First-principles data

Crystal; System; Functional; Remark; Result
initially bare tetragonal SrTiO3(001), TiO2-ended, after adsorbing 14.9 HCl per nm²; 1.21 nm² cell; r2SCAN+rVV10; a rebuilt layer, which a real surface needn't reach; "mean Bader charge before the modification (lifted surface O bonded to 1 H of the added atoms) -1.26 e; mean Bader charge after the modification (lifted surface O bonded to 1 H of the added atoms) -1.27 e; mean length of the intact back bonds to Sr, Ti before the modification (lifted surface O bonded to 1 H of the added atoms) 2.064 Å; mean length of the intact back bonds to Sr, Ti after the modification (lifted surface O bonded to 1 H of the added atoms) 2.140 Å"
Ge(111), each top Ge atom capped by one H, after adsorption of 9.6 H nm⁻²; lateral cell area of 1.25 nm²; r2SCAN+rVV10; a rebuilt layer, which a real surface needn't reach; "mean Bader charge before the modification (surface Ge bonded to 1 H of the added atoms) 0.12 e; mean Bader charge after the modification (surface Ge bonded to 1 H of the added atoms) 0.43 e; mean length of the intact back bonds to Ge before the modification (surface Ge bonded to 1 H of the added atoms) 2.443 Å; mean length of the intact back bonds to Ge after the modification (surface Ge bonded to 1 H of the added atoms) 2.431 Å"
HBr/GaAs(110) (6.7 molecules nm⁻² adsorbed on the clean surface); lateral cell area of 1.35 nm²; r2SCAN+rVV10; a rebuilt layer, which a real surface needn't reach; "mean Bader charge before the modification (surface Ga bonded to 1 Br of the added atoms) 0.70 e; mean Bader charge after the modification (surface Ga bonded to 1 Br of the added atoms) 0.95 e; mean length of the intact back bonds to As before the modification (surface Ga bonded to 1 Br of the added atoms) 2.438 Å; mean length of the intact back bonds to As after the modification (surface Ga bonded to 1 Br of the added atoms) 2.433 Å"
InP(110) surface carrying 5.4 adsorbed bromine atoms per nm², with no adsorbates beforehand; lateral cell area of 1.47 nm²; r2SCAN+rVV10; a rebuilt layer, which a real surface needn't reach; "mean Bader charge before the modification (lifted surface In bonded to 2 Br of the added atoms) 0.87 e; mean Bader charge after the modification (lifted surface In bonded to 2 Br of the added atoms) 1.19 e; mean length of the intact back bonds to P before the modification (lifted surface In bonded to 2 Br of the added atoms) 2.509 Å; mean length of the intact back bonds to P after the modification (lifted surface In bonded to 2 Br of the added atoms) 2.677 Å"
GaN(10-10) surface carrying 8.1 adsorbed fluorine atoms per nm², with no adsorbates beforehand; lateral cell area of 0.99 nm²; r2SCAN+rVV10; a rebuilt layer, which a real surface needn't reach; "mean Bader charge before the modification (surface Ga bonded to 1 F of the added atoms) 1.62 e; mean Bader charge after the modification (surface Ga bonded to 1 F of the added atoms) 1.74 e; mean length of the intact back bonds to N before the modification (surface Ga bonded to 1 F of the added atoms) 1.910 Å; mean length of the intact back bonds to N after the modification (surface Ga bonded to 1 F of the added atoms) 1.915 Å"
HfN(100) surface carrying 19.6 adsorbed fluorine atoms per nm², with no adsorbates beforehand; lateral cell area of 0.81 nm²; r2SCAN+rVV10; "a rebuilt layer, which a real surface needn't reach; the slab may be too thin"; "mean Bader charge before the modification (lifted surface Hf bonded to 1 F of the added atoms) 1.95 e; mean Bader charge after the modification (lifted surface Hf bonded to 1 F of the added atoms) 2.42 e; mean length of the intact back bonds to N before the modification (lifted surface Hf bonded to 1 F of the added atoms) 2.271 Å; mean length of the intact back bonds to N after the modification (lifted surface Hf bonded to 1 F of the added atoms) 2.301 Å"
initially clean β-Si3N4(10-10) with 3.0 H/nm² adsorbed; lateral cell area of 1.32 nm²; r2SCAN+rVV10; a rebuilt layer, which a real surface needn't reach; "mean Bader charge before the modification (surface N bonded to 1 H of the added atoms) -2.28 e; mean Bader charge after the modification (surface N bonded to 1 H of the added atoms) -2.04 e; mean length of the intact back bonds to Si before the modification (surface N bonded to 1 H of the added atoms) 1.614 Å; mean length of the intact back bonds to Si after the modification (surface N bonded to 1 H of the added atoms) 1.693 Å"
clean (2×2) adatom-reconstructed Si(111) surface, with rest atoms, after uptake of 15.6 Br atoms/nm²; lateral cell area of 1.53 nm²; r2SCAN+rVV10; a rebuilt layer, which a real surface needn't reach; "mean Bader charge before the modification (surface Si bonded to 1 Br of the added atoms) 0.09 e; mean Bader charge after the modification (surface Si bonded to 1 Br of the added atoms) 0.51 e; mean length of the intact back bonds to Si before the modification (surface Si bonded to 1 Br of the added atoms) 2.380 Å; mean length of the intact back bonds to Si after the modification (surface Si bonded to 1 Br of the added atoms) 2.327 Å"
amorphous InGaZnO4 with 12.0 HBr nm⁻² adsorbed on the clean surface; lateral cell area of 1.16 nm²; r2SCAN+rVV10; "a rebuilt layer, which a real surface needn't reach; one patch of a glass that a learned potential made"; "mean Bader charge before the modification (surface O bonded to 1 H of the added atoms) -1.27 e; mean Bader charge after the modification (surface O bonded to 1 H of the added atoms) -1.28 e; mean length of the intact back bonds to Ga, In, Zn before the modification (surface O bonded to 1 H of the added atoms) 1.918 Å; mean length of the intact back bonds to Ga, In, Zn after the modification (surface O bonded to 1 H of the added atoms) 1.914 Å"
initially bare rutile GeO2(110) surface at HCl coverage of 2.8 nm⁻²; lateral cell area of 1.07 nm²; r2SCAN+rVV10; sensitive to the slab's thickness; "mean Bader charge before the modification (surface Ge bonded to 1 Cl of the added atoms) 2.53 e; mean Bader charge after the modification (surface Ge bonded to 1 Cl of the added atoms) 2.47 e; mean length of the intact back bonds to O before the modification (surface Ge bonded to 1 Cl of the added atoms) 1.852 Å; mean length of the intact back bonds to O after the modification (surface Ge bonded to 1 Cl of the added atoms) 1.921 Å"
initially bare α-Al2O3(0001), after replacing 5.1 O per nm² by S; lateral cell area of 1.37 nm²; r2SCAN+rVV10; a rebuilt layer, which a real surface needn't reach; "mean Bader charge before the modification (lifted surface Al bonded to 3 S of the added atoms) 2.57 e; mean Bader charge after the modification (lifted surface Al bonded to 3 S of the added atoms) 2.41 e"
F-modified m-ZrO2(001) with 7.5 nm⁻² bridge-bonded F, after 2:1 F-for-O substitution of 1.9 O nm⁻²; lateral cell area of 1.07 nm²; r2SCAN+rVV10; a rebuilt layer, which a real surface needn't reach; "mean Bader charge before the modification (surface Zr bonded to 1 F of the added atoms) 2.70 e; mean Bader charge after the modification (surface Zr bonded to 1 F of the added atoms) 2.76 e; mean length of the intact back bonds to F, O before the modification (surface Zr bonded to 1 F of the added atoms) 2.155 Å; mean length of the intact back bonds to F, O after the modification (surface Zr bonded to 1 F of the added atoms) 2.139 Å"
CoSi2(111) with an Si-Co-Si surface trilayer, originally bare, with an adsorbed Cl density of 0.9 atoms nm⁻²; lateral cell area of 1.10 nm²; r2SCAN+rVV10; -; "mean Bader charge before the modification (surface Co bonded to 1 Cl of the added atoms) -1.02 e; mean Bader charge after the modification (surface Co bonded to 1 Cl of the added atoms) -0.69 e; mean length of the intact back bonds to Si before the modification (surface Co bonded to 1 Cl of the added atoms) 2.287 Å; mean length of the intact back bonds to Si after the modification (surface Co bonded to 1 Cl of the added atoms) 2.339 Å"
initially bare rutile SnO2(110), after adsorbing 3.1 H per nm²; 1.29 nm² cell; r2SCAN+rVV10; "a rebuilt layer, which a real surface needn't reach; electrons probably enter the slab's conduction band, so it's sensitive to the cell and method; sensitive to the slab's thickness"; "mean Bader charge before the modification (surface O bonded to 1 H of the added atoms) -1.25 e; mean Bader charge after the modification (surface O bonded to 1 H of the added atoms) -1.25 e; mean length of the intact back bonds to Sn before the modification (surface O bonded to 1 H of the added atoms) 2.005 Å; mean length of the intact back bonds to Sn after the modification (surface O bonded to 1 H of the added atoms) 2.132 Å"
initially bare WO3(001) (monoclinic phase) + 3.7 HCl/nm² adsorbed; lateral cell area of 1.08 nm²; r2SCAN+rVV10; -; "mean Bader charge before the modification (surface O bonded to 1 H of the added atoms) -0.79 e; mean Bader charge after the modification (surface O bonded to 1 H of the added atoms) -1.07 e"
I adsorbed on clean W(110), coverage 1.2 nm⁻²; lateral cell area of 0.85 nm²; r2SCAN+rVV10; -; "mean Bader charge before the modification (surface W bonded to 1 I of the added atoms) -0.07 e; mean Bader charge after the modification (surface W bonded to 1 I of the added atoms) 0.05 e; mean length of the intact back bonds to W before the modification (surface W bonded to 1 I of the added atoms) 2.718 Å; mean length of the intact back bonds to W after the modification (surface W bonded to 1 I of the added atoms) 2.741 Å"
fluorinated anatase TiO2(001), with 4.7 terminal F per nm², after adsorbing 6.2 HF per nm²; 1.28 nm² cell; r2SCAN+rVV10; a rebuilt layer, which a real surface needn't reach; "mean Bader charge before the modification (surface O bonded to 1 H of the added atoms) -1.21 e; mean Bader charge after the modification (surface O bonded to 1 H of the added atoms) -1.26 e; mean length of the intact back bonds to Ti before the modification (surface O bonded to 1 H of the added atoms) 1.960 Å; mean length of the intact back bonds to Ti after the modification (surface O bonded to 1 H of the added atoms) 2.143 Å"
O adsorbed on clean Ag(111), coverage 10.4 nm⁻²; lateral cell area of 0.86 nm²; r2SCAN+rVV10; a rebuilt layer, which a real surface needn't reach; "mean Bader charge before the modification (surface Ag bonded to 1 O of the added atoms) 0.01 e; mean Bader charge after the modification (surface Ag bonded to 1 O of the added atoms) 0.23 e; mean length of the intact back bonds to Ag before the modification (surface Ag bonded to 1 O of the added atoms) 2.880 Å; mean length of the intact back bonds to Ag after the modification (surface Ag bonded to 1 O of the added atoms) 2.893 Å"
initially bare ZrN(100), after adsorbing 4.8 S per nm²; 0.84 nm² cell; r2SCAN+rVV10; a rebuilt layer, which a real surface needn't reach; "mean Bader charge before the modification (surface Zr bonded to 1 S of the added atoms) 1.99 e; mean Bader charge after the modification (surface Zr bonded to 1 S of the added atoms) 2.21 e; mean length of the intact back bonds to N before the modification (surface Zr bonded to 1 S of the added atoms) 2.268 Å; mean length of the intact back bonds to N after the modification (surface Zr bonded to 1 S of the added atoms) 2.300 Å"
F adsorbed on clean Rh(111), coverage 24.1 nm⁻²; lateral cell area of 0.75 nm²; r2SCAN+rVV10; "a rebuilt layer, which a real surface needn't reach; r2SCAN+rVV10's magnetism here may be an artefact"; "mean Bader charge before the modification (lifted surface Rh bonded to 6 F of the added atoms) -0.05 e; mean Bader charge after the modification (lifted surface Rh bonded to 6 F of the added atoms) 1.73 e; mean length of the intact back bonds to Rh before the modification (lifted surface Rh bonded to 6 F of the added atoms) 2.679 Å; mean length of the intact back bonds to Rh after the modification (lifted surface Rh bonded to 6 F of the added atoms) 3.125 Å"
H adsorbed on clean Nb(110), coverage 13.0 nm⁻²; lateral cell area of 0.92 nm²; r2SCAN+rVV10; -; "mean Bader charge before the modification (surface Nb bonded to 3 H of the added atoms) -0.10 e; mean Bader charge after the modification (surface Nb bonded to 3 H of the added atoms) 0.54 e; mean length of the intact back bonds to Nb before the modification (surface Nb bonded to 3 H of the added atoms) 2.827 Å; mean length of the intact back bonds to Nb after the modification (surface Nb bonded to 3 H of the added atoms) 2.854 Å"